Simulation summary

| Crystal | Case | Theory | ¹⁷O A-tensor eigenvalue of smallest magnitude [MHz] | Oxygen-17 hyperfine interaction tensor eigenvalue with the middle absolute value [MHz] | ¹⁷O principal hyperfine coupling constant (largest in magnitude) [MHz] | Core contribution to the ¹⁷O Fermi contact term [MHz] |
|---|---|---|---|---|---|---|
| α-quartz silica | N substitutional on O paired with the Cu interstitial, charge +2, spin 1, about C1 symmetry, nucleus: O with 2 Si at 1.64 to 1.66 Å, 2.52 Å from the atom with the most spin | HSE06 | -8.86 | -10.7 | -21.8 | 3.61 |